Q: What does r2SCAN give for substitutional niobium in diamond cubic Si (space group Fd-3m) (in the q = +1 charge state) (remark: such values missed their lab check; one k-point can split like atoms by about 0.3 eV; the frozen core may make Si's shifts 10 to 20% too large)?
A: The initial-state Si 2p core-level binding-energy shift relative to the perfect crystal, averaged over 3 atoms 2.5 Å from the defect center is 0.08 eV, the Si 2p initial-state CLS (binding-energy scale, perfect-crystal reference) of one atom at a distance of 2.8 Å from the defect centre is 0.36 eV, the initial-state Si 2p core-level binding-energy shift relative to the perfect crystal, averaged over 3 atoms 3.1 Å from the defect center is 0.52 eV, the initial-state Si 2p core-level binding-energy shift relative to the perfect crystal, averaged over 3 atoms 3.8 Å from the defect center is 0.38 eV, the initial-state Si 2p core-level binding-energy shift relative to the perfect crystal, averaged over 5 atoms 4.1 Å from the defect center is 0.28 eV and the initial-state Si 2p core-level binding-energy shift relative to the perfect crystal, averaged over 3 atoms 5.4 Å from the defect center is 0.41 eV.

Task: estimate the r2SCAN result for P on Ge's site next to interstitial H in zinc-blende SiGe (space group F-43m) (an ordered alloy, charge 0) (remark: such values missed their lab check; one k-point can split like atoms by about 0.3 eV; the frozen core may make Si's shifts 10 to 20% too large).
Answer: Si 2p initial-state CLS (binding-energy scale, perfect-crystal reference) of one atom at a distance of 0.8 Å from the defect centre -0.30 eV, initial-state Si 2p core-level binding-energy shift relative to the perfect crystal, averaged over 3 atoms 3.8 Å from the defect center 0.37 eV and initial-state Si 2p core-level binding-energy shift relative to the perfect crystal, averaged over 3 atoms 4.0 Å from the defect center -0.09 eV